Calculated properties

crystal; case; method; remark; ²H quadrupole coupling constant C_Q [MHz]; asymmetry η_Q of the quadrupole coupling tensor
amorphous Ga-Zn oxide (Ga:Zn = 2:1); "H atom (neighbours Ga at 1.60 Å (which has 3 O), Ga at 1.94 Å (4 O); nearest O at 2.40 and 2.60 Å) at an O vacancy with two H 3.4 and 5.8 Å away (charge +2; as one H on metal and a hydroxyl; the missing O was bonded to 2 Ga and 1 Zn; the metals nearest to the vacant site are Ga at 1.7 Å, Ga at 2.0 Å, Zn at 2.2 Å, Ga at 3.3 Å and Zn at 3.4 Å)"; DFT-r2SCAN; "such values missed their lab check, which had only other elements; a learned potential made the glass; includes a lasting rearrangement of the glass"; 0.064; 0.34
amorphous In-Ga-Zn oxide (In:Ga:Zn = 5:1:3); "H atom (neighbours Zn at 1.62 Å (which has 3 O), In at 2.09 Å (5 O); nearest O at 2.58 and 2.62 Å) at an O vacancy holding one H (charge -1; as H on metal; the missing O was bonded to 3 In and 1 Zn; nearest metals In at 2.0 Å, In at 2.0 Å, Zn at 2.3 Å, In at 2.5 Å and In at 3.7 Å)"; HSE06 on r2SCAN geometries; "such values missed their lab check, which had only other elements; a learned potential made the glass; it may ionize in a larger cell; metals trap two of the electrons, and in HSE06 such forms are almost never as stable as charge +1"; 0.045; 0.50
amorphous indium-zinc oxide (1:3 In:Zn); "H atom (neighbours Zn at 1.58 Å (which has 3 O); nearest O at 2.69 and 2.85 Å) at an O vacancy holding one H (charge -1; as H on metal; the missing O was bonded to 2 In and 2 Zn; nearest metals Zn at 2.1 Å, In at 2.2 Å, In at 2.3 Å, Zn at 2.8 Å and Zn at 3.0 Å)"; HSE06 on r2SCAN geometries; "such values missed their lab check, which had only other elements; a learned potential made the glass; it may ionize in a larger cell; metals trap two of the electrons, and in HSE06 such forms are almost never as stable as charge +1"; 0.065; 0.06
amorphous indium-gallium oxide (3:1 In:Ga); "H atom (neighbours In at 1.87 Å (which has 4 O), In at 2.18 Å (5 O), In at 2.19 Å (5 O); nearest O at 2.37 and 2.47 Å) at an O vacancy with one H 2.3 Å away (charge -1; as H on metal; the missing O was bonded to 3 In; the metals nearest to the vacant site are In at 1.3 Å, In at 2.0 Å, In at 2.5 Å, In at 3.7 Å and In at 3.8 Å)"; DFT-r2SCAN; "such values missed their lab check, which had only other elements; a learned potential made the glass; the structure isn't a minimum in HSE06; it may ionize in a larger cell; metals trap two of the electrons, and in HSE06 such forms are almost never as stable as charge +1"; 0.030; 0.49